Calculated properties

| formula | system | theory | closest Ta-Mo approach [angstrom] | Bader charge q_B of the Ta impurity [e] | Δδ_n (normal expansion, relative to clean GB) [angstrom] |
|---|---|---|---|---|---|
| Ta at the Σ7 (321)[-111] symmetric tilt grain boundary in bcc Mo | substituting for Mo, 2.69 solute atoms per nm² | r²SCAN | 2.72 | 0.68 | -0.01 |